- monoclinic Cd5S3Te2 [C2, no. 5]: GGA-PBEsol formation energy -0.52 eV per atom